According to r2SCAN meta-GGA, Co₃GaAl₂(001) (P4/mmm) (outermost layer a half-occupied layer of Ga, subsurface Co) has a surface relaxation Δz of the outer Ga atoms (relative to the slab center, outward positive) of -0.15 Å.
According to r2SCAN meta-GGA, ZrCu₂Zn(111) (Fm3̄m) (outermost layer a half-occupied layer of Zn, subsurface Cu) has a surface relaxation Δz of the outer Zn atoms (relative to the slab center, outward positive) of -0.31 Å.
According to r2SCAN meta-GGA, Zr₅AgSb₃(0001) (P6₃/mcm) (outermost layer a half-occupied layer of Zr₂Ag, subsurface Zr₃Sb₃) has a surface relaxation Δz of the outer Zr atoms (relative to the slab center, outward positive) of -0.26 Å and a surface relaxation Δz of the outer Ag atoms (relative to the slab center, outward positive) of -0.03 Å.
According to r2SCAN meta-GGA, the (010) surface of InTaO4 (Pnc2) (ending in O over O) has a surface relaxation Δz of the outer O atoms (relative to the slab center, outward positive) of 0.08 Å.
According to r2SCAN meta-GGA, the (10-11) surface of NaSr3SbO6 (R-3c) (ending in half a plane of NaSr over O) has a surface relaxation Δz of the outer Na atoms (relative to the slab center, outward positive) of -0.02 Å and a surface relaxation Δz of the outer Sr atoms (relative to the slab center, outward positive) of 0.04 Å.
At the r2SCAN meta-GGA level, CaCuIn₂(100) (Cmcm) (outermost layer CaCuIn₂, subsurface CaCuIn₂) shows a surface relaxation Δz of the outer Ca atoms (relative to the slab center, outward positive) of -0.01 Å, a surface relaxation Δz of the outer Cu atoms (relative to the slab center, outward positive) of -0.16 Å and a surface relaxation Δz of the outer In atoms (relative to the slab center, outward positive) of 0.06 Å.
At the r2SCAN meta-GGA level, Hf₂MnZn(102) (P4/mmm) (outermost layer Hf, subsurface MnZn) shows a surface relaxation Δz of the outer Hf atoms (relative to the slab center, outward positive) of 0.12 Å.
According to r2SCAN meta-GGA, the (111) surface of LiMg2Tl (Fm-3m) (ending in half a plane of Li over Mg) has a surface relaxation Δz of the outer Li atoms (relative to the slab center, outward positive) of -0.19 Å.